compound & space group & system & experiment & functional & remark & result \\
\hline
BaGeTeO$_6$ & P-6c2 & - & - & derived from HSE06, and from the Bethe-Salpeter equation (on r2SCAN's bands, from G0W0's gap), with any spin-orbit correction & - & optical gap (first bright exciton, SOC-corrected) 5.70 eV \\
zinc blende magnesium sulfide & - & - & - & MPB, on r2SCAN+rVV10 with the gap of HSE06 & - & minimum pitch between two waveguides at 633 nm 1133 nm \\
TmSc2Bi & P4/mmm & - & - & Meep, on r2SCAN & - & wire-grid polarizer extinction ratio at 365 nm 31.1 dB; wire-grid transmittance T at λ = 365 nm 65 % \\
ordered Al$_2$CSe$_{0.5}$S$_{0.5}$ & P3m1 & - & - & HSE06 hybrid DFT & - & calculated smallest direct band-gap energy E$_g$,dir 3.99 eV \\
RbPrTe$_4$ & P4/nbm & - & - & HSE06 hybrid DFT & 4f levels left out & calculated bandgap energy 0.8 eV \\
CdBeSe$_2$ & Pna2$_1$ & - & - & r2SCAN+rVV10 & - & LTC in the direction of easiest heat flow at 300 K from the phonon Boltzmann equation at the r2SCAN level 7.11 W/m·K \\
Y$_2$CuAu & P2$_1$/m & - & - & r2SCAN meta-GGA & - & modulus of rigidity 17 GPa; modulus of elasticity 47 GPa \\
Ag2BeSnS4 & I-42m & - & - & r2SCAN meta-GGA & - & mass per unit volume 4.63 g/cm3; E$_{compound}$ − E$_{competing}$ phases 36 meV per atom; E$_{coh}$ 3.57 eV/atom \\
clinohedrite (CaZnSiO$_4$·H$_2$O) & - & - & density = 3.25 g/cm³ (clinohedrite, calculated from unit cell, X-ray) & r2SCAN+rVV10 & - & mass per unit volume 3.39 g/cm3; E$_{compound}$ − E$_{competing}$ phases -9 meV per atom; E$_{coh}$ 5.09 eV/atom \\
SnS & Cmc21 & - & SnS (Pnma): formation enthalpy = -100 kJ/mol (298 K) & r2SCAN+rVV10 & - & enthalpy of formation -0.5 eV/atom \\
CaCu$_2$SiSeS$_3$ (001) surface & Cm & - & - & r2SCAN meta-GGA & may be polar & E$_{surf}$ 0.9 J m⁻² \\
KGe$_3$As$_3$ & Pnma & - & - & r2SCAN meta-GGA & - & cell volume per atom 27 Å^3/atom \\
BaMnP2O7 & P-1 & - & - & r2SCAN+U & - & enthalpy of formation -2.8 eV/atom \\
MnAl$_3$ & I4/mmm & - & - & Meep, on r2SCAN+rVV10 & - & wire-grid polarizer extinction ratio at 365 nm 35.6 dB; wire-grid transmittance T at λ = 365 nm 67 % \\
CuZn$_2$GaTe$_4$ & I-42m & - & - & r2SCANh & without LO-TO splitting & highest Γ-point phonon frequency 204 cm-1 \\
wollastonite (calcium metasilicate) & P-1 & - & - & evGW0 & - & calculated bandgap energy 8.4 eV \\
Ti$_3$Co$_4$Cu & P4/mmm & - & - & r2SCAN meta-GGA & - & mass per unit volume 7.22 g/cm3; E$_{compound}$ − E$_{competing}$ phases 33 meV per atom; E$_{coh}$ 4.88 eV/atom; DOS at the Fermi level 0.43 per eV per atom \\
ordered CdTe$_{0.75}$Se$_{0.25}$ & Pmm2 & - & - & r2SCAN+rVV10 & - & enthalpy of formation -0.6 eV/atom \\
AlF3 & Pm-3m & - & - & a photodiode's simulation (drift-diffusion, with HSE06's gap and AMSET on r2SCAN's bands) & for evenly absorbed light, since the calculation absorbs none & photodiode cut-off frequency 2.6289 GHz; saturation photocurrent density 734.0 A/cm² \\
RhPdB & Fdd2 & - & - & r2SCAN meta-GGA & - & enthalpy of formation -0.4 eV/atom \\
ZnAlON & Pmc2$_1$ & - & - & r2SCANh & - & calculated smallest direct band-gap energy E$_g$,dir 3.73 eV; mass per unit volume 4.64 g/cm3; E$_{compound}$ − E$_{competing}$ phases -10 meV per atom \\
Y$_3$ScO$_6$ & R-3 & - & - & HSE06 hybrid DFT & - & calculated smallest direct band-gap energy E$_g$,dir 6.22 eV; calculated energy gap including spin-orbit interaction 6.20 eV \\
Ba$_3$Mo$_2$O$_7$ & I4/mmm & - & - & r2SCAN+U & - & modulus of rigidity 67 GPa; modulus of elasticity 172 GPa \\
V$_2$SiO$_5$ & P-1 & temperature: 300 & - & r2SCAN meta-GGA & without scattering by spins & LTC in the direction of easiest heat flow at 300 K from the phonon Boltzmann equation at the r2SCAN level 14.63 W/m·K; isotope-pure κ$_{ph}$ at T = 300 K, averaged over directions (BTE, r2SCAN) 13.32 W/m·K; κ$_L$ along a at 300 K (BTE, r2SCAN) 12.32 W/m·K; κ$_{ph}$(300 K) parallel to b from the Peierls–Boltzmann equation at the r²SCAN level 14.36 W/m·K; c-axis κ$_{lat}$ at 300 K from first-principles Boltzmann transport (r²SCAN) 13.40 W/m·K \\
YAu$_2$Zn$_3$ & P6/mmm & - & - & r2SCAN meta-GGA & - & compression modulus 113 GPa \\
HfRu & Fd-3m & - & - & r2SCAN meta-GGA & - & Fermi velocity (RMS average) 5.61 10⁵ m/s; plasma frequency ω$_p$ along a 5.99 eV; Drude plasma frequency for E ∥ b 5.99 eV; plasma frequency for light polarized along c 5.99 eV \\
2H-copper aluminum oxide & P6$_3$/mmc & - & - & HSE06 hybrid DFT & - & calculated bandgap energy 3.5 eV \\
anti-bixbyite magnesium nitride & - & - & density = 2.712 g/cm³ (298 K), cohesive energy = 442.96 kcal/mol (enthalpy of atomisation at 298.15 K) & r2SCAN meta-GGA & - & mass per unit volume 2.74 g/cm3; E$_{compound}$ − E$_{competing}$ phases -366 meV per atom; E$_{coh}$ 3.86 eV/atom \\
AuGaSn & P4/nmm & - & - & r2SCAN+rVV10 & - & modulus of rigidity 14 GPa; modulus of elasticity 40 GPa \\
alpha-magnesium bismuthide (01-11) surface & - & - & - & r2SCAN+rVV10 & - & E$_{surf}$ 0.5 J m⁻² \\
Li2SeO4 & P21/c & - & - & r2SCAN+rVV10 & - & mass per unit volume 3.97 g/cm3; E$_{compound}$ − E$_{competing}$ phases 181 meV per atom; E$_{coh}$ 3.89 eV/atom \\
L21 Au$_2$MnAl & - & - & saturation magnetisation = 0.406 T (low temperature, T to 0 K) & r2SCAN meta-GGA & the magnetic order is undecided & maximum local magnetic moment 4.11 Bohr magnetons; volume magnetization μ$_{0M}$ 0.75 T; Fermi-level spin polarization magnitude 31 %; min(E$_{non}$-FM) − E$_{FM}$ 5 meV per magnetic atom \\